DFT results

| compound | space group | system | theory | remark | result |
|---|---|---|---|---|---|
| gaseous SiCl(NH2)2⁺ | - | singlet, cation of: diamidochlorosilicon | ωB97X-D3(BJ) | - | Si Hirshfeld charge 0.69 e; Cl Hirshfeld charge 0.08 e; net Hirshfeld charge per NH₂ group 0.11 e |
| Bi_Se defect in a free-standing 2H-WSe2 monolayer | - | - | r2SCAN+rVV10 | not checked against measurements | neutral formation energy referenced to solid Bi and solid Se 2.61 eV |
| diamond cubic Si | Fd-3m | Sn on Si's site next to a vacancy of Si, charge +1, spin 1/2, about C2h symmetry, nucleus: Sn with 6 Si at 2.87 to 2.89 Å, part of the defect, 2.87 Å from the atom with the most spin | r2SCAN on HSE06 geometries | sensitive to the k-mesh | N↑ − N↓ in the atom's Voronoi cell -0.020 electrons |
| RhCl(CO)2 + SiH2Cl2 → Rh(SiHCl2)(CO)2 + HCl silylation transition state in the gas phase | - | S = 0 pathway, step 2 of 2 | ωB97X-D3(BJ) | - | distance between the H and Cl atoms that become bonded in the reaction 1.52 Å; Mayer bond order (MBO) of the H–Cl bond created during the reaction 0.54 |
| isolated neutral P–Cs atom pair | - | lowest unrestricted SCF solution located | scalar-relativistic r2SCAN | - | net number of unpaired spins at a separation of 0.25 Å 4; net number of unpaired spins at a separation of 0.3 Å 4; net number of unpaired spins at a separation of 0.35 Å 2; net number of unpaired spins at a separation of 0.4 Å 2; net number of unpaired spins at a separation of 0.45 Å 2; net number of unpaired spins at a separation of 0.5 Å 2 |
| amorphous In-Zn oxide (In:Zn = 1:3) | - | O atom (bonded to 2 In and 2 Zn at 1.94 to 2.18 Å), defect-free, quenched sample 2 | HSE06 on r2SCAN geometries | such values missed their lab check; a learned potential made the glass | ¹⁷O C_Q 2.46 MHz |
| rutile TiO2 with 1 N for O and 1 interstitial H in 16 formula units | - | lowest arrangement found, stress-free, space group Cm | r2SCAN+rVV10 | not checked against measurements; the rutile cell can't hold a distortion that may lower it | avg. bond distance for H 1.027 Å; min. H bond length 1.027 Å; effective number of neighbours coordinating hydrogen 1 |
| amorphous InGaZnO4 (cooled at 3 K/ps) | - | Ga atom (neighbours O at 1.87, 1.88, 1.89, 1.96 and 1.98 Å; nearest metal Zn at 2.82 Å; 4.97 Å from the defect) at an O vacancy (charge +1; the missing O was bonded to 2 Ga and 2 Zn; nearest metals Ga at 1.8 Å, Zn at 2.0 Å, Zn at 2.3 Å, Ga at 2.4 Å and Ga at 3.6 Å) | r2SCAN | not checked against measurements; a learned potential made the glass; this method's Ga and In couplings were 30 to 70% too small in two measured radicals; the isotropic part lacks core polarization; this form is never the stable one in HSE06 | ⁶⁹Ga Fermi-contact hyperfine constant 62.7 MHz; principal ⁶⁹Ga hyperfine coupling constant of smallest magnitude 58.7 MHz; intermediate-magnitude principal value of the ⁶⁹Ga hyperfine tensor 59.6 MHz; largest-magnitude ⁶⁹Ga A-tensor principal component 69.9 MHz |